DFT results

According to DD-RSH-CAM, Sc substituting for Al in ordered Ga₀.₁₂₅Al₀.₈₇₅N [Cm, No. 8] (an ordered alloy, on the 2a site with 4 N neighbours at a mean 1.90 Å) has a spectral width of the emission at T = 300 K (e⁻ capture, initial q = +1) of 0.62 eV.
At the TASK on r²SCAN+rVV10 geometries level, 2H-MoS2 (P63/mmc) with Br on 1% of the S sites (3.7×10²⁰ cm⁻³) (bulk layered crystal, periodic array of neutral dopants, at the undoped r2SCAN+rVV10 lattice, site symmetry m, no spin-orbit coupling) (remark: not checked against measurements; another form is close in energy, and other methods may prefer it; one dopant per cell can't show mixed charge states) shows a number of free charge carriers in the host bands per impurity atom of 0.00.
According to r²SCAN+rVV10, perovskite CaTiO₃ with 1 Ca replaced by Na and 1 Ti by Ta in a supercell of 8 formula units (one quasi-random cell, stress-free, space group P1) (remark: not checked against measurements) has an average bond length dav of Ca of 2.462 Å, a shortest Ca–X bond (X = any bonded atom) of 2.318 Å, a Ca-site ECoN of 7.7, a largest Ca displacement magnitude u_max from ideal positions of 0.31 Å, an average bond length dav of Na of 2.513 Å and a shortest Na–X bond (X = any bonded atom) of 2.314 Å.
According to HSE06 hybrid DFT, N on O's site next to N on O's site in ZrSiO4 [I41/amd] (in its lowest form at each charge) (remark: the pair may not be bound; not checked against measurements) has a shift of the defect formation energy on -1.5% hydrostatic volume change, q = -2, Fermi level pinned at the valence band maximum of 162 meV, a shift of the defect formation energy on +1.5% hydrostatic volume change, q = -2, Fermi level pinned at the valence band maximum of -166 meV, a strain-induced shift in formation energy under -2% in-plane biaxial strain on (001), q = -2, EF = E_VBM of 207 meV, a strain-induced shift in formation energy under +2% in-plane biaxial strain on (001), q = -2, EF = E_VBM of -224 meV, a formation energy at -1% strain under [100] uniaxial stress relative to the unstrained crystal, charge state -2, energetically most favourable orientation, Fermi level at the valence band maximum of 48 meV and a formation energy at +1% strain under [100] uniaxial stress relative to the unstrained crystal, charge state -2, energetically most favourable orientation, Fermi level at the valence band maximum of -52 meV.
At the rev-vdW-DF2 level, the surface-bound F atom on a slab of RhAl(110) with Al and Rh in the top layer (the most weakly bound atom of an adsorbed layer of 10.6 F atoms/nm² (8 per cell), with the others left on the surface, most stable site) (remark: the layer reconstructs the surface, and other reconstructions may be lower; metastable, as a structure with another adatom moved lies lower) shows a maximum displacement of a substrate atom due to all F atoms in the supercell of 1.50 Å and an energy cost of the host-lattice distortion caused by all F atoms in the cell together of 4.63 eV.
According to r²SCAN on r²SCAN+rVV10 geometries, a Cl atom (in Cl4W; bonded to W; one of 2 alike) of the adsorbed product of the step WCl5 → WCl4* + Cl* on Al(111) (clean surface) (coverage 0.91 per nm²) (remark: the product may have lower forms) has a ground-state q_Bader(Cl) of -0.61 e, a Bader atomic charge q(Cl) in the core-hole final state, hole charge counted of -0.03 e and a core-hole-induced increase in the adsorbate's Bader electron count (overestimates CT) of 0.66.
At the r²SCAN+rVV10 level, the band of the symmetric C-H stretch of CH3 bonded to O (2 modes per cell) at the reacting site after the step O-H* + SiPh(OMe)3 → O-SiPh(OMe)2* + MeOH on OH-terminated α-Al₂O₃(0001) with 15.3 bridging OH nm⁻² (1.4 nm² cell) (remark: such values missed their lab check in r2SCAN+rVV10; the product may have lower forms) shows an intensity-weighted harmonic frequency ΣI_iω_i/ΣI_i of 2997 1/cm, a band position with Morse anharmonic correction of 2863 1/cm and a harmonic frequency with H replaced by D of 2145 1/cm.
According to HSE06 on r²SCAN geometries, an O atom (bonded to 3 In and 1 Ga; 3.74 Å from the defect) at an O vacancy (charge 0; the missing O was bonded to 3 In and 1 Ga; nearest metals Ga at 1.6 Å, In at 2.1 Å, In at 2.6 Å, In at 2.6 Å and Ga at 3.6 Å) in amorphous In-Ga oxide (In:Ga = 1:1) (remark: such values missed their lab check; a learned potential made the glass) has a ¹⁷O C_Q of -1.71 MHz.
According to r²SCAN+rVV10, clean 4H-SiC(11-20) after uptake of 7.5 HBr/nm² (1.07 nm² cell) (remark: from a provisional projection) has a mean ICOHP per Br-Si bond, added Br with 1 Si neighbors of -6.49 eV and a mean ICOBI per Br–Si bond, added Br with 1 Si neighbors of 0.88.
At the HSE06 on r²SCAN geometries level, a Ga atom (bonded to 4 O; 2.73 Å from the defect) at interstitial H (charge -1; as H on metal; nearest metals Ga at 1.6 Å, Ga at 2.3 Å, Ga at 2.5 Å, Ga at 2.7 Å and Ga at 3.0 Å) in amorphous InGaZnO_x (In/Ga/Zn molar ratio 2/3/1) (remark: such values missed their lab check; a learned potential made the glass; usually not the lowest form at this charge; the sign means little, as η is near 1) shows a ⁷¹Ga quadrupolar coupling constant C_Q of 21.2 MHz.
According to rev-vdW-DF2, the band of the Al-O stretch of O bonded to two Al and C (mixed with the rock of CH3 bonded to C; skeletal bend at Al bonded to C and three O; one mode per cell) at the reacting site after the step O-SiMe3* + [AlMe2(OiPr)]2 → O-Al2Me3(OiPr)2* + SiMe4 (earlier: SiMe3(NMe2) binds at O-H and loses NMe2 as HNMe2) on α-cristobalite SiO2(101) with 4.9 single silanols per nm² (1.6 nm² cell) (remark: the product may have lower forms) has a d_avg of the bonds involved in the stretching mode of 1.873 Å.
According to r2SCAN meta-GGA, an O atom (bonded to 1 In and 2 Ga; 2.80 Å from the defect) at an O vacancy holding one H (charge -1; as H on metal; the missing O was bonded to 1 In and 2 Ga; nearest metals Ga at 1.7 Å, In at 1.8 Å, Ga at 2.2 Å, Ga at 3.2 Å and Ga at 3.3 Å) in a-InGaO (In:Ga = 1:5) (remark: such values missed their lab check; a learned potential made the glass; metals trap two of the electrons, and in HSE06 such forms are almost never as stable as charge +1) has a ¹⁷O C_Q of 5.10 MHz and a ηQ of 0.45.